With PBEsol, we obtain for Bi3Se2S (#164) a lowest ω_opt(Γ) (< 0 if imaginary) of 54.54 cm⁻¹. With r²SCAN+rVV10, we obtain for Nb4Sn4S11ClSe4 (#156) (remark: doubtful) a D(E) averaged from about 0.4 eV below to about 0.4 eV above EF of 0.322 states/eV per atom. Calculations on the (001) surface of orthorhombic BaCl2 (Pnma) (9.4 Å film) with r2SCAN (remark: doubtful: it includes the strain energy of another functional's geometry) yield an E_surf of 0.31 J m⁻². Calculations on the (001) surface of RuO2 (P42/mnm) (4.6 Å film) with RPBE yield a work function of 4.24 eV. Experiment gives RuO2 (tetragonal, P42/mnm) a work function of 5.2 eV.